DFT results

Calculations on an O atom (neighbours Ga at 1.88 Å (which has 4 O), Ga at 1.92 Å (3 O), Zn at 1.98 Å (4 O), Zn at 2.19 Å (4 O); 2.12 Å from the defect) at an O vacancy (charge 0; the missing O was bonded to 1 In, 1 Ga and 1 Zn; nearest metals Ga at 1.5 Å, Zn at 1.8 Å, In at 1.8 Å, In at 3.4 Å and Zn at 3.4 Å) in amorphous InGaZnO4 cooled from the melt at 3 K/ps with HSE06 ΔSCF on r2SCAN geometries (remark: not checked against measurements; a learned potential made the glass) yield a core-level O 1s binding-energy shift (relative to its element's mean in the defect-free film) of 0.31 eV.